Calculated properties

With DFT-PBEsol, we obtain for the band of the symmetric C-H stretch of CH3 bonded to C (one mode per cell) at the reacting site after the step O-H* + Ru(EtCp)(dmpd) → O-Ru(EtCp)* + Hdmpd (dmpd = 2,4-dimethylpentadienyl) on hydroxylated (101) face of α-cristobalite SiO2 with 4.9 OH nm⁻² present as single silanols (cell covering 1.6 square nanometres) (remark: not checked against measurements; the product may have lower forms) an IR band intensity per simulation cell (electric field along the surface normal) of 1.2 km/mol.
With DFT-PBEsol, we obtain for the band of the wag of NH2 bonded to two Si (one mode per cell) at the reacting site after the step N-MoCl4* + NH3 → N-MoCl3(NH2)* + HCl (earlier: MoCl5 binds at N-H and loses Cl as HCl; one surface proton had also moved) on β-Si3N4(0001) with 6.0 NH2 and 6.0 NH per nm² (1.5 nm² cell) (remark: not checked against measurements; the product may have lower forms) an IR band intensity per simulation cell (electric field along the surface normal) of 6.4 km/mol.
Calculations on the band of the symmetric B-H stretch of BH2 bonded to two Ge (one mode per cell) at the reacting site after the step BH3(g) → BH2* + H* (at the two atoms of one dimer (bare Ge and bare Ge)) on silicon (001) (clean, 2x1 reconstruction) (cell covering 2.4 square nanometres) with DFT-PBEsol (remark: not checked against measurements; the product may have lower forms) yield an IR band intensity per simulation cell (electric field along the surface normal) of 12 km/mol.